First-principles data

formula; system; method; remark; result
non-crystalline In-Zn oxide of metal composition In:Zn = 1:1; In atom (bonded to 6 O at 2.09 to 2.52 Å), defect-free, quenched sample 2; r2SCAN with semicore states; "such values missed their lab check, which had only other elements; a learned potential made the glass"; ¹¹⁵In quadrupole coupling C_Q (eQV_zz/h) -243 MHz
non-crystalline In-Ga oxide of metal composition In:Ga = 1:2; "In atom (neighbours O at 2.13, 2.13, 2.20, 2.23 and 2.34 Å; H at 1.84 Å; nearest metal Ga at 3.03 Å; 1.84 Å from the defect) at interstitial H (charge -1; as H on metal; nearest metals In at 1.8 Å, Ga at 2.1 Å, Ga at 3.1 Å, Ga at 3.4 Å and Ga at 3.7 Å)"; HSE06 on r2SCAN geometries; "such values missed their lab check, which had only other elements; a learned potential made the glass; usually not the lowest form at this charge; the sign means little, as η is near 1"; "¹¹⁵In quadrupole coupling C_Q (eQV_zz/h) 267 MHz; asymmetry parameter of the nuclear quadrupole interaction 0.88"